{"formula": "rhombohedral Ti₂N", "sg": "R-3m", "case": "at 8 GPa", "xc": "PET-OMat-S (machine-learned potential)", "lowest optical phonon at the zone centre (negative if imaginary) [cm⁻¹]": 239.1}
{"formula": "KLaTi2O6", "sg": "P4/mmm", "xc": "r2SCAN meta-GGA", "calculated band gap [eV]": 2.27}
{"formula": "Zr4TeS3", "sg": "Pmm2", "xc": "HSE06 hybrid DFT", "bulk modulus [GPa]": 129}
{"formula": "tetragonal Ti₄NiAg", "sg": "P4/mmm", "xc": "HSE06 hybrid DFT", "volume [Å³/atom]": 15.8}
{"formula": "orthorhombic Ti₄Ru₃Cu", "sg": "Pmmm", "xc": "HSE06 hybrid DFT", "calculated band gap [eV]": 0.00}
{"formula": "tetragonal BeS", "sg": "P4₂/mnm", "case": "-0.5% [001] uniaxial strain", "xc": "HSE06 hybrid DFT", "calculated band gap [eV]": 4.34, "lab value": "unstrained BeS (F-43m): band gap = 5.5 eV"}
{"formula": "tetragonal Ba₂SeH₂", "sg": "I4/mmm", "case": "-1% equibiaxial strain in (100)", "xc": "HISS", "volume [Å³/atom]": 23.7}
{"formula": "orthorhombic RhAl₃", "sg": "Cmcm", "xc": "HSE06 hybrid DFT", "remark": "doubtful: it includes the strain energy of another functional's geometry", "formation energy [eV/atom]": -0.66}
{"formula": "monoclinic SrV₂O₆", "sg": "C2/m", "xc": "DFT (PBEsol)", "static dielectric constant": 24.5}
{"formula": "SnSi3", "sg": "Pmmn", "case": "-3% uniaxial strain along [010]", "xc": "PET-OMat-S (machine-learned potential)", "volume [Å³/atom]": 23.4}
{"formula": "monoclinic Ba₂CaTaSe₆", "sg": "C2/m", "xc": "DFT (PBEsol)", "bulk modulus [GPa]": 47}
{"formula": "monoclinic GaAl₃P₃Sb", "sg": "Cm", "xc": "r2SCAN-L", "calculated band gap [eV]": 0.57}
{"formula": "trigonal GeSi₆C", "sg": "P3m1", "case": "+1% equibiaxial strain in (0001)", "xc": "HSE06 hybrid DFT", "calculated band gap [eV]": 0.00}
{"formula": "BaLaCoS4", "sg": "I4mm", "xc": "r2SCAN meta-GGA", "remark": "without LO-TO splitting", "highest zone-center phonon frequency [cm-1]": 414}
{"formula": "rhombohedral YTl₂InCl₆", "sg": "R3", "xc": "PET-OMat-S (machine-learned potential)", "bulk modulus [GPa]": 15}
{"formula": "trigonal Zn₂Ga", "sg": "P-3m1", "xc": "DFT (PBEsol)", "formation energy [eV/atom]": 0.03}